DFT results

Mg2TeSe (P-4m2), (100) surface by r²SCAN → surface energy per unit area 0.43 J m-2
(001)-oriented monoclinic OsPS surface (P2_1/c) by r²SCAN+rVV10 → surface energy per unit area 1.77 J m-2
cubic Dy4NiZn (F-43m) by r²SCAN → cell volume per atom 23.9 Å3/atom
monoclinic CaO6V2 (C2/m) by HSE06 → calculated direct band gap 4.53 eV